According to DFT (r2SCAN), MgZnSiAl2 in I4mm (+3% uniaxial strain along [110]) has a R(589 nm) of 55.95 %, a refractive index n (λ = 589 nm) of 5.501, an Im(ñ) at 589 nm of 2.772, a refractive index n (λ = 193 nm) of 0.368 and an Im(ñ) at 193 nm of 2.261.
According to DFT (r2SCAN), ordered CdSe0.5Te0.5 in Pmmn has a R(589 nm) of 34.71 %, a refractive index n (λ = 589 nm) of 3.809, an Im(ñ) at 589 nm of 0.456, a refractive index n (λ = 193 nm) of 1.106 and an Im(ñ) at 193 nm of 1.756.
At the v2-sregTM level, Ag2ZnSnSTe3 in Cm shows a R(589 nm) of 27.82 %, a refractive index n (λ = 589 nm) of 3.062, an Im(ñ) at 589 nm of 0.684, a refractive index n (λ = 193 nm) of 1.491 and an Im(ñ) at 193 nm of 2.097.
According to DFT-PBEsol, Rh8CuNi in P4/mmm (at 8 GPa) has a R(589 nm) of 80.93 %, a refractive index n (λ = 589 nm) of 2.093, an Im(ñ) at 589 nm of 5.859, a refractive index n (λ = 193 nm) of 0.811 and an Im(ñ) at 193 nm of 2.075.
At the DFT (r2SCAN) level, FeNi9Li2 in P4/mmm (on the lattice of FeNi9Cu2) shows a R(589 nm) of 70.05 %, a refractive index n (λ = 589 nm) of 2.445, an Im(ñ) at 589 nm of 4.560, a refractive index n (λ = 193 nm) of 1.024 and an Im(ñ) at 193 nm of 1.902.
According to MS0, Ti3Nb3Au2 in R32 has a R(589 nm) of 68.24 %, a refractive index n (λ = 589 nm) of 2.823, an Im(ñ) at 589 nm of 4.575, a refractive index n (λ = 193 nm) of 1.435 and an Im(ñ) at 193 nm of 2.371.
According to rev-vdW-DF2, MnP-type MoAs has a R(589 nm) of 46.78 %, a refractive index n (λ = 589 nm) of 3.712, an Im(ñ) at 589 nm of 2.387, a refractive index n (λ = 193 nm) of 1.954 and an Im(ñ) at 193 nm of 2.988.
According to DFT-PBEsol, B19 TiPt in Pmma (+4.5% uniaxial strain along [010], other dimensions held) has a R(589 nm) of 49.89 %, a refractive index n (λ = 589 nm) of 3.457, an Im(ñ) at 589 nm of 2.780, a refractive index n (λ = 193 nm) of 1.384 and an Im(ñ) at 193 nm of 2.448.
According to mBEEF, AuAg2Te2 in C2/m (+2.4% equibiaxial strain in (010)) has a R(589 nm) of 49.23 %, a refractive index n (λ = 589 nm) of 3.015, an Im(ñ) at 589 nm of 2.763, a refractive index n (λ = 193 nm) of 1.276 and an Im(ñ) at 193 nm of 1.722.
At the r2SCAN+D3(BJ) level, PICl6 in P-421m (at 2 GPa) shows a R(589 nm) of 13.66 %, a refractive index n (λ = 589 nm) of 2.172, an Im(ñ) at 589 nm of 0.000, a refractive index n (λ = 193 nm) of 1.529 and an Im(ñ) at 193 nm of 0.299.
According to DFT-PBEsol, Ag2CdSnTe4 in I-42m (uniaxial strain ε = -2% along [001]) has a R(589 nm) of 29.35 %, a refractive index n (λ = 589 nm) of 3.147, an Im(ñ) at 589 nm of 0.787, a refractive index n (λ = 193 nm) of 1.210 and an Im(ñ) at 193 nm of 2.011.
At the DFT (r2SCAN) level, WMo4Si3 in I4/mcm (+2.25% shear strain between [100] and [001]) shows a R(589 nm) of 51.10 %, a refractive index n (λ = 589 nm) of 3.551, a refractive index n (λ = 193 nm) of 2.169 and an Im(ñ) at 193 nm of 2.117.